DFT results

Within DD-PBE0 on HSE06 geometries, a Mn dopant on an Al site in wurtzite AlN (P63mc, #186) (charge +1, spin 3/2, about Cs symmetry, nucleus: Al with 4 N at 1.87 to 1.93 Å, 3.15 Å from the atom with the most spin, mean of 2 alike) (remark: the isotropic part lacks core polarization) is found to have an isotropic hyperfine parameter a for ²⁷Al of 8.99 MHz and a b(²⁷Al) = (A_∥ − A_iso)/2 of 0.93 MHz.